{"formula": "Sr4TaP", "sg": "P4/nmm", "xc": "r²SCAN", "calculated band gap [eV]": 0.00}
{"formula": "ZrGe7", "sg": "Cmcm", "xc": "r²SCAN", "density [g/cm³]": 5.78, "cohesive energy [eV/atom]": 4.25, "states at Fermi level [per eV per atom]": 0.293}
{"formula": "Mn2(NH3)(NH2)N", "sg": "P-1", "xc": "HSE06", "calculated band gap [eV]": 1.50}
{"formula": "β-HgCrO4", "xc": "G0W0 from r2SCAN, before the exciton", "calculated band gap by G0W0, before the exciton [eV]": 2.98}